DFT results

In experiments on Al4La (phase not stated), the formation enthalpy is -42.2 kcal/mol (298 K). According to DFT-PBEsol, the Al-La compound Al4La (I4/mmm) has a formation energy of -0.19 eV atom⁻¹.